Pd4Li3 (#139) / r2SCAN+rVV10 / B0: 98 GPa
CuPd4 (#87) / r2SCAN meta-GGA / B0: 180 GPa
GeAsTe3 (#11) / r2SCAN+rVV10 / B0: 34 GPa
SrS2 (#140) / r2SCAN meta-GGA / B0: 53 GPa
Ba4GeP4 (P-43n) / r2SCAN+rVV10 / B0: 45 GPa
Nb5Sb4 (I4/m) / r2SCAN meta-GGA / B0: 100 GPa
MoTa2Ti (#216) / r2SCAN meta-GGA / B0: 191 GPa
Bi2Zr (#58) / r2SCAN+rVV10 / B0: 78 GPa